{"formula": "LiTl2YCl6", "sg": "#14", "xc": "r2SCAN+rVV10", "⟨q_Bader⟩(Li) [e]": 0.92, "⟨q_Bader⟩(Tl) [e]": 0.78, "⟨q_Bader⟩(Y) [e]": 2.17, "⟨q_Bader⟩(Cl) [e]": -0.77}
{"formula": "Ca5MgIn6", "sg": "#71", "xc": "DFT-r2SCAN", "⟨q_Bader⟩(Ca) [e]": 1.30, "⟨q_Bader⟩(Mg) [e]": 1.42, "⟨q_Bader⟩(In) [e]": -1.32}
{"formula": "MnPt3", "sg": "#65", "xc": "DFT-r2SCAN", "⟨q_Bader⟩(Mn) [e]": 1.04, "⟨q_Bader⟩(Pt) [e]": -0.35}
{"formula": "β-Ti(H2PO4)(PO4)", "xc": "r2SCAN+rVV10", "⟨q_Bader⟩(Ti) [e]": 2.48, "⟨q_Bader⟩(H) [e]": 0.66, "⟨q_Bader⟩(P) [e]": 3.90, "⟨q_Bader⟩(O) [e]": -1.45}
{"formula": "LaYZn2Ge2", "sg": "#194", "xc": "DFT-r2SCAN", "⟨q_Bader⟩(La) [e]": 1.52, "⟨q_Bader⟩(Y) [e]": 1.64, "⟨q_Bader⟩(Zn) [e]": -0.37, "⟨q_Bader⟩(Ge) [e]": -1.21}
{"formula": "Mn2V3Te8", "sg": "#12", "xc": "r2SCAN+rVV10", "⟨q_Bader⟩(Mn) [e]": 0.92, "⟨q_Bader⟩(V) [e]": 1.14, "⟨q_Bader⟩(Te) [e]": -0.66}
{"formula": "Pb2I3Br", "sg": "P63mc", "xc": "r2SCAN+rVV10", "⟨q_Bader⟩(Pb) [e]": 1.05, "⟨q_Bader⟩(I) [e]": -0.49, "⟨q_Bader⟩(Br) [e]": -0.61}
{"formula": "K4ThPu3Se8", "sg": "R-3m", "xc": "r2SCAN+rVV10", "⟨q_Bader⟩(K) [e]": 0.80, "⟨q_Bader⟩(Th) [e]": 2.23, "⟨q_Bader⟩(Pu) [e]": 1.65, "⟨q_Bader⟩(Se) [e]": -1.30}
{"formula": "Th3P4-type U3As4", "xc": "DFT-r2SCAN", "⟨q_Bader⟩(U) [e]": 1.65, "⟨q_Bader⟩(As) [e]": -1.24}
{"formula": "CrCoRuGa", "sg": "F-43m", "xc": "DFT-r2SCAN", "⟨q_Bader⟩(Cr) [e]": 0.84, "⟨q_Bader⟩(Co) [e]": -0.25, "⟨q_Bader⟩(Ru) [e]": -0.90, "⟨q_Bader⟩(Ga) [e]": 0.31}
{"formula": "V6NiPd", "sg": "#200", "xc": "DFT-r2SCAN", "⟨q_Bader⟩(V) [e]": 0.56, "⟨q_Bader⟩(Ni) [e]": -1.46, "⟨q_Bader⟩(Pd) [e]": -1.89}
{"formula": "HfNi2Ir", "sg": "#123", "xc": "DFT-r2SCAN", "⟨q_Bader⟩(Hf) [e]": 1.72, "⟨q_Bader⟩(Ni) [e]": -0.27, "⟨q_Bader⟩(Ir) [e]": -1.18}
{"formula": "Rb2NaInBi2", "sg": "#72", "xc": "r2SCAN+rVV10", "⟨q_Bader⟩(Rb) [e]": 0.72, "⟨q_Bader⟩(Na) [e]": 0.78, "⟨q_Bader⟩(In) [e]": 0.29, "⟨q_Bader⟩(Bi) [e]": -1.26}
{"formula": "LaPd2F11", "sg": "#140", "xc": "DFT-r2SCAN", "⟨q_Bader⟩(La) [e]": 2.46, "⟨q_Bader⟩(Pd) [e]": 1.94, "⟨q_Bader⟩(F) [e]": -0.58}
{"formula": "SrIrSb", "sg": "#62", "xc": "DFT-r2SCAN", "⟨q_Bader⟩(Sr) [e]": 1.34, "⟨q_Bader⟩(Ir) [e]": -1.29, "⟨q_Bader⟩(Sb) [e]": -0.05}
{"formula": "Cs2ZrF6", "sg": "#164", "xc": "DFT-r2SCAN", "⟨q_Bader⟩(Cs) [e]": 0.94, "⟨q_Bader⟩(Zr) [e]": 2.85, "⟨q_Bader⟩(F) [e]": -0.79}
{"formula": "Mg2GaSn", "sg": "#123", "xc": "DFT-r2SCAN", "⟨q_Bader⟩(Mg) [e]": 1.50, "⟨q_Bader⟩(Ga) [e]": -1.20, "⟨q_Bader⟩(Sn) [e]": -1.79}
{"formula": "K3YPu2Te6", "sg": "C2/m", "xc": "r2SCAN+rVV10", "⟨q_Bader⟩(K) [e]": 0.79, "⟨q_Bader⟩(Y) [e]": 1.88, "⟨q_Bader⟩(Pu) [e]": 1.62, "⟨q_Bader⟩(Te) [e]": -1.25}
{"formula": "C9H10O2", "sg": "#4", "xc": "r2SCAN+rVV10", "⟨q_Bader⟩(C) [e]": 0.16, "⟨q_Bader⟩(H) [e]": 0.11, "⟨q_Bader⟩(O) [e]": -1.25}
{"formula": "Ba3RuN3", "sg": "#63", "xc": "DFT-r2SCAN", "⟨q_Bader⟩(Ba) [e]": 1.28, "⟨q_Bader⟩(Ru) [e]": 0.57, "⟨q_Bader⟩(N) [e]": -1.47}
{"formula": "V4WMo4", "sg": "I4/mmm", "xc": "DFT-r2SCAN", "⟨q_Bader⟩(V) [e]": 0.60, "⟨q_Bader⟩(W) [e]": -0.83, "⟨q_Bader⟩(Mo) [e]": -0.39}
{"formula": "Nb3Mo4", "sg": "#148", "xc": "DFT-r2SCAN", "⟨q_Bader⟩(Nb) [e]": 0.59, "⟨q_Bader⟩(Mo) [e]": -0.45}
{"formula": "Pd6Au2BP", "sg": "#148", "xc": "DFT-r2SCAN", "⟨q_Bader⟩(Pd) [e]": 0.00, "⟨q_Bader⟩(Au) [e]": -0.15, "⟨q_Bader⟩(B) [e]": 0.27, "⟨q_Bader⟩(P) [e]": 0.05}
{"formula": "Na3MnV2Se6", "sg": "#12", "xc": "DFT-r2SCAN", "⟨q_Bader⟩(Na) [e]": 0.85, "⟨q_Bader⟩(Mn) [e]": 1.22, "⟨q_Bader⟩(V) [e]": 1.40, "⟨q_Bader⟩(Se) [e]": -1.10}
{"formula": "Mn2Hf3S8", "sg": "#12", "xc": "DFT-r2SCAN", "⟨q_Bader⟩(Mn) [e]": 1.30, "⟨q_Bader⟩(Hf) [e]": 2.25, "⟨q_Bader⟩(S) [e]": -1.17}
{"formula": "ScZr4As5", "sg": "#71", "xc": "DFT-r2SCAN", "⟨q_Bader⟩(Sc) [e]": 1.63, "⟨q_Bader⟩(Zr) [e]": 1.69, "⟨q_Bader⟩(As) [e]": -1.68}
{"formula": "LaFeGe2", "sg": "#2", "xc": "DFT-r2SCAN", "⟨q_Bader⟩(La) [e]": 1.50, "⟨q_Bader⟩(Fe) [e]": 0.02, "⟨q_Bader⟩(Ge) [e]": -0.76}
{"formula": "C9H9Br2CuN2", "sg": "#12", "xc": "r2SCAN+rVV10", "⟨q_Bader⟩(N) [e]": -1.29, "⟨q_Bader⟩(H) [e]": 0.11, "⟨q_Bader⟩(Cu) [e]": 0.53, "⟨q_Bader⟩(C) [e]": 0.25, "⟨q_Bader⟩(Br) [e]": -0.61}
{"formula": "RhPt7Bi2Sb2", "sg": "#139", "xc": "DFT-r2SCAN", "⟨q_Bader⟩(Rh) [e]": 0.34, "⟨q_Bader⟩(Pt) [e]": -0.47, "⟨q_Bader⟩(Bi) [e]": 0.68, "⟨q_Bader⟩(Sb) [e]": 0.79}
{"formula": "Er2MgGe2", "sg": "#127", "xc": "DFT-r2SCAN", "⟨q_Bader⟩(Er) [e]": 1.41, "⟨q_Bader⟩(Mg) [e]": 1.06, "⟨q_Bader⟩(Ge) [e]": -1.94}
{"formula": "LiAlGe", "sg": "F-43m", "xc": "DFT-r2SCAN", "⟨q_Bader⟩(Li) [e]": 0.86, "⟨q_Bader⟩(Al) [e]": 1.69, "⟨q_Bader⟩(Ge) [e]": -2.55}
{"formula": "CuRh2O4", "sg": "#141", "xc": "DFT-r2SCAN", "⟨q_Bader⟩(Cu) [e]": 1.08, "⟨q_Bader⟩(Rh) [e]": 1.40, "⟨q_Bader⟩(O) [e]": -0.97}